Calculated properties

HSE06 gives WSe6AtCl6 (space group P-1) a max abs(m) in W atomic spheres of 0.58 μ_B.
HSE06 predicts that Ra2UPuO6 (space group Fm-3m) has a max abs(m) in Pu atomic spheres of 4.32 μ_B and a max abs(m) in U atomic spheres of 0.92 μ_B.
HSE06 predicts that tetragonal IrKNa2O4 (space group I-4, #82) has a max abs(m) in Ir atomic spheres of 0.69 μ_B and a max abs(m) in O atomic spheres of 0.22 μ_B.
HSE06 gives trigonal Cl9HgK3Mn2 (space group P-3m1, #164) a max abs(m) in Mn atomic spheres of 4.43 μ_B.
HSE06 gives monoclinic C6CuFeK2N6 (space group C2/m, #12) a max abs(m) in Cu atomic spheres of 0.77 μ_B.
HSE06 gives Fe3Cr2P6TeO24 (space group R3) a max abs(m) in Fe atomic spheres of 4.04 μ_B and a max abs(m) in Cr atomic spheres of 2.54 μ_B.
HSE06 predicts that trigonal F6SrV2 (space group P-31m, #162) has a max abs(m) in V atomic spheres of 2.28 μ_B.
HSE06 gives triclinic Cu2FeO24P6V3 (space group P1, #1) a max abs(m) in Fe atomic spheres of 4.05 μ_B, a max abs(m) in V atomic spheres of 1.25 μ_B and a max abs(m) in Cu atomic spheres of 0.81 μ_B.
HSE06 predicts that RbCaTiF6 (space group Imma) has a max abs(m) in Ti atomic spheres of 0.70 μ_B.
HSE06 gives tetragonal ClI5NbRb2 (space group I4mm, #107) a max abs(m) in Nb atomic spheres of 0.62 μ_B.
HSE06 gives KMo3O6(PO4)2 (space group P21/m) a max abs(m) in Mo atomic spheres of 0.39 μ_B.
HSE06 gives orthorhombic Cs2F6LiW (space group Pmmn, #59) a max abs(m) in W atomic spheres of 1.47 μ_B.